Simulation summary

* scandium indium selenide (ScInSe₂) (space group R3̄m): r²SCAN+rVV10 total magnetic moment per atom 0.00 μ_B/atom
* K2SnCl4 (space group Cc): r²SCAN+rVV10 shear modulus μ 8 GPa, Young's modulus (Y) 20 GPa
* strontium oxide (SrO₂) (space group I4/mmm): r²SCAN total magnetic moment per atom 0.00 μ_B/atom
* VSb₂I₂ (space group P3̄m1), element: Sb: r²SCAN, with a core hole mean E_B(Sb 3d5/2) with the core hole included 527.71 eV, ΔE_B of Sb 3d5/2 (max − min over sites) 0.00 eV
* TlBe₃₁AsTe₃₁ (space group P1): r²SCAN theoretical density 5.11 g/cm^3, decomposition energy (negative if stable) 24 meV/atom, atomisation energy per atom 3.45 eV atom⁻¹
* cesium iridium silicide (CsIr₂Si₂) (space group I4/mmm), (001)-oriented surface: r²SCAN WF 1.01 eV
* Ti₃O₃N₂ (space group C2/m): HSE06 formation energy -2.51 eV atom⁻¹
* actinium oxide (AcO) (space group P3̄m1), (011̄3)-oriented surface: r²SCAN+rVV10 surface energy σ 0.75 J/m2
* zirconium tin oxide (Zr₅Sn₃O) (space group P6₃/mcm): r²SCAN shear modulus μ 67 GPa, Young's modulus (Y) 172 GPa
* NbTeSeI2 (space group P-1): r²SCAN+D4 total magnetic moment per atom 0.00 μ_B/atom
* ordered Ge₀.₀₆₂₅Si₀.₉₃₇₅ (space group P1): HSE06 cell volume per atom 20.3 Å³/atom
* Sr₂HfGeO₆ (space group I4₁/amd): PBEsol theoretical density 7.02 g/cm^3, decomposition energy (negative if stable) 34 meV/atom
* LaNiF6 (space group P-1): r²SCAN+U formation energy -3.15 eV atom⁻¹
* Sr3Lu(BO3)3 (space group Cmc21): HSE06 formation energy -3.01 eV atom⁻¹
* intermetallic PdAg₄Au₇ (space group P2/m): r²SCAN formation energy -0.08 eV atom⁻¹
* Li₂GeSe₃ (space group Cmc2₁): HSE06 theoretical VBM–CBM gap 2.57 eV